formula  space group  case  theory  remark  result
dipolar dissociation (DD) channel e⁻ + SiH(NSi2H6) → H⁻ + [Si(NSi2H6)]⁺ + e⁻ (gas phase)  -  -  ωB97M-V//ωB97X-D3(BJ)  not checked against measurements  minimum energy thermochemically required for the reaction at 0 K 8.63 eV
scandium-doped tetragonal Hf0.5Zr0.5O2 (P42/nmc), 6.25% of cation sites, with O vacancies on 1.56% (compensating) plus 1.56% (uncompensated) of O sites  -  stress-free, one quasi-random Hf15Zr15Sc2O62 cell  r2SCAN+rVV10  -  cell volume normalised by the number of cation sites 33.14 Å^3
gas-phase reaction GaMe2 → GaMe + Me  -  -  r2SCAN-D4//PBE0-D3(BJ)  not checked against measurements  BDE at 298 K 141.4 kJ/mol
the first transition state in the aqueous cleavage of the Zn-O bond of Zn(OH)(H2O)2-OZn(OH)(H2O)2 (a cluster model of an oxide of In, Ga, Zn or Sn, such as IGZO or ITO) by HF  -  3 further explicit waters, etchant at 1 mol/L, a path on which the metal first binds the new group; at this point: Zn-F forms  ωB97M-V/SMD//B3LYP-D4  -  Zn-O WBO (bond to leaving group) 0.21; partial charge on the central Zn from IAO population analysis 1.56 e; leaving-oxygen IAO charge -1.16 e; WBI(Zn–F, forming) 0.04
Ge(111), with one H on each top Ge atom  -  etch step (*Ge)SiHF2 + H2O(g) → *GeH + SiHF2(OH)(g) (H2O breaking the last Si-Ge back bond), 1.25 nm² cell  r2SCAN+rVV10  -  length of the new germanium–hydrogen bond in the reaction product 1.54 Å
an isolated pair of neutral Cl and W atoms  -  lowest electronic state found  scalar-relativistic r2SCAN  -  highest occupied one-electron energy level at an internuclear separation of 0.7 Å -5.01 eV; highest occupied one-electron energy level at an internuclear separation of 0.8 Å -4.84 eV; highest occupied one-electron energy level at an internuclear separation of 0.9 Å -4.09 eV; highest occupied one-electron energy level at an internuclear separation of 1 Å -3.82 eV; highest occupied one-electron energy level at an internuclear separation of 1.1 Å -4.15 eV; highest occupied one-electron energy level at an internuclear separation of 1.2 Å -4.16 eV
loss of one H atom from adsorbed CH2CHCHCH2 to the surface, forming CH2CHCHCH* and H*, on Si-terminated MoSi2(112) in the tetragonal phase  -  -  rev-vdW-DF2  this method missed its lab check  energy barrier for the surface reaction from the adsorbed initial state 1.57 eV; saddle-point energy with respect to the gaseous reactant -0.69 eV
the gas-phase dissociative ionization e⁻ + GeH3(tBu) → GeH2(tBu)⁺ + H + 2 e⁻  -  -  r2SCAN-D4//ωB97X-D3(BJ)  not checked against measurements  minimum energy thermochemically required for the reaction at 0 K 10.51 eV
Cr on W's site beside O on Se's site in free-standing monolayer 2H-WSe2  -  -  HSE06  not checked against measurements  E_bind for neutral pair from neutral constituents (> 0 is attractive) -0.04 eV
α-Al2O3  R-3c  interstitial H next to interstitial O, charge -1, C1 symmetry, atom: the defect's O, with 4 Al and 3 O as neighbours  r2SCAN  -  ω_E (stiffest axis, all other atoms clamped) 816 cm-1; second-highest vibrational wavenumber from the single-atom partial Hessian (all other atoms frozen) 606 cm-1; lowest principal Einstein frequency of the atom with the rest of the lattice held fixed 551 cm-1
SiHF3* → SiF3* + H* step on the Si-terminated RhSi(011) slab (MnP prototype, axes b < a < c)  -  -  harmonic transition-state theory on optB88-vdW//rev-vdW-DF2  the same calculation in rev-vdW-DF2 missed its lab check on barriers; the saddle is mainly another motion than the bond's breaking  log10 of the forward rate constant in s⁻¹ at 200 °C 11.1; log10 of the forward rate constant in s⁻¹ at 300 °C 11.2; log10 of the forward rate constant in s⁻¹ at 400 °C 11.2; log10 of the reverse rate constant in s⁻¹ at 300 °C, per site at unit coverages 4.2; log10 of the reactive uptake coefficient per gas-surface collision at T = 300 °C -1.4
an isolated pair of neutral F and Lu atoms  -  lowest electronic state found, head-on collision, by centre-of-mass energy  scalar-relativistic PBE0  not checked against measurements  distance of closest approach at 1 eV 1.397 Å; distance of closest approach at 3 eV 1.359 Å; distance of closest approach at 10 eV 1.262 Å; distance of closest approach at 30 eV 1.104 Å; distance of closest approach at 100 eV 0.883 Å; distance of closest approach at 300 eV 0.687 Å
oxygen vacancy near the a-HfO2/a-InGaZn4O7 interface  -  6.6 Å into the amorphous InGaZn4O7 from interface 2, at a site bonded to 1 Ga + 1 In + 2 Zn  HSE06  one site in one model; shallow levels aren't counted; a lower structure may be missing  Fermi-level-independent charge state in the band gap of amorphous InGaZn4O7 2 e
ferroelectric Pca2_1 HfO2(001) film sandwiched between Nb-terminated NbN(111) electrodes under short-circuit conditions  -  8 cation planes thick, rock-salt NbN strained to fit the film, abrupt single-domain model, polarization counted from cubic fluorite  RPBE on r2SCAN+rVV10 geometries  the same calculation in HSE06 missed its lab check  n-type Schottky barrier with polarisation pointing away from the interface 1.29 eV; conduction-band offset from the electrode Fermi level (P toward the interface) 1.91 eV; hole Schottky barrier height with polarization pointing away from the interface 3.32 eV; Φ_p (P pointing toward the interface) 2.70 eV
Ag  Fm-3m  substitutional In-Pt pair (both on Ag sites), 108-site supercell, 2.78 Å apart, on lattice sites 2.90 Å apart, sharing 4 host neighbours  r2SCAN  this method missed its lab check on indium's pairs in Cu and Ag  E_bind (> 0 attractive, < 0 repulsive) 0.124 eV
TiN  Fm-3m  free-standing (110) nanofilm (thickness 1.8 nm), 12 atomic layers  RPBE on rescaled r2SCAN geometries  not checked against measurements  energy ΔE above the bulk crystalline phase (T = 0 K) 0.159 eV/atom; excess energy normalized by the nominal surface area at 0 K 2.37 J/m^2